Calculated properties

Within r²SCAN+D4, Al₂As₂In₂PSb (Pm) (remark: doubtful) is found to have a hole effective mass (harmonic mean over directions) of 0.185 m0.
As₃GeSbSiZn₂ (P1) was studied in HSE, where its hole effective mass (harmonic mean over directions) equals 0.151 m0 and its E_mix (ref. Zn₂GeSiAs₄ and Zn₂GeSiSb₄, both I4̄) equals 17.96 meV per atom.
Al₃As₅B₂ (Imm2) was studied in r²SCAN, where its hole effective mass (harmonic mean over directions) equals 0.250 m0.
Within GGA-PBEsol, AlCu₃O₆Sc₂ (C2/m) (remark: doubtful) is found to have a hole effective mass (harmonic mean over directions) of 2.829 m0.
I₈LiRb₃ (Cm) was studied in rev-vdW-DF2 (remark: doubtful), where its hole effective mass (harmonic mean over directions) equals 0.561 m0.
CsRbK2BeAs2 (R3m) was studied in SCAN, where its hole effective mass (harmonic mean over directions) equals 1.593 m0.
Within r²SCAN+D3(BJ), F₆K₃NaRb₂ (C2) (remark: doubtful) is found to have a hole effective mass (harmonic mean over directions) of 5.130 m0.
Within GGA-PBEsol, Cs₂PbSb₂ (Ibam) (remark: doubtful: the gap is so narrow that the bands may be inverted) is found to have a hole effective mass (harmonic mean over directions) of 0.713 m0.
Within optPBE-vdW, Ag2InF5 (Immm) (remark: doubtful) is found to have a hole effective mass (harmonic mean over directions) of 3.980 m0.
Within rVV10, C₂N₂NiSSe (Cm) is found to have a hole effective mass (harmonic mean over directions) of 0.735 m0, a G_Hill of 12.57 GPa, a VRH Young's modulus of 32.78 GPa, a maximum zone-centre phonon frequency ω_max of the modelled cell of 2105 cm^-1, a maximum local spin moment of 1.304 Bohr magnetons and an E_mix (ref. NiC₂N₂S₂ and NiC₂N₂Se₂, both C2/m) of 1.789 meV per atom.
Within GGA-PBEsol, Au₂BeBr₄ (I4̄2m) is found to have a hole effective mass (harmonic mean over directions) of 0.626 m0.
ZnIn2GeO6 (R3) was studied in rMS-RPBEl, where its hole effective mass (harmonic mean over directions) equals 2.023 m0.
Within GGA-PBEsol, CdPb₆S₇ (I4/mmm) is found to have a hole effective mass (harmonic mean over directions) of 0.189 m0, a G_Hill of 27.71 GPa, a VRH Young's modulus of 71.44 GPa, a single-crystal elastic constant C11 of 96.65 GPa and a single-crystal elastic constant C12 of 57.13 GPa.
Within optB86b-vdW, Al₂MnV (F4̄3m) (remark: doubtful: the gap is so narrow that the bands may be inverted) is found to have a hole effective mass (harmonic mean over directions) of 0.532 m0.
Within r²SCAN, Ba₂O₉Sn₂SrTi (P3̄m1) (remark: doubtful) is found to have a hole effective mass (harmonic mean over directions) of 1.112 m0.
BaCd₃Se₄ (P6₃/mmc) was studied in r²SCAN (remark: doubtful), where its hole effective mass (harmonic mean over directions) equals 0.537 m0.